| crystal | symmetry | case | functional | result |
|---|---|---|---|---|
| Al₇C₃N₃ | P6₃mc | neutral V_N | r2SCAN meta-GGA | change of the net moment by a vacancy 0.00 μB |
| Sc₂Ti₃O₉ | C2/c | - | the study of doping limits (r2SCAN, against HSE06's band edges) | p-type doping limit above the valence-band top 2.34 eV; n-type doping limit below the conduction-band bottom 0.35 eV |
| BaMgSi | P4/nmm | - | r2SCAN meta-GGA | bulk modulus 36 GPa |
| SnMoO4 | P213 | - | r2SCAN meta-GGA | magnetic moment 0.00 μB per atom |